Simulation summary

InCu3O2 (space group R-3m), Zn substituting for Cu, 1 in 12 by DFT-r2SCAN -> density of states within about 0.4 eV of the Fermi level 0.162 states/eV per atom
nickel monosilicide, (010)-oriented film, t ≈ 8 Å, outermost Ni atoms replaced with Pd by DFT-PBE -> calculated band gap 0.0 eV
tetragonal Mo₃WGe₄Si₄ (space group I4mm) by DFT-PBE (remark: doubtful: it includes the strain energy of another functional's geometry) -> energy of mixing from WGeSi and MoGeSi in the I4mm structure -0.747 meV/atom
rock salt cadmium sulphide, (110) face, thickness t = 13.3 Å by DFT-HSE06 -> calculated band gap 0.7 eV [experimental value: bulk CdS (P63mc): band gap 2.4 eV (bulk)]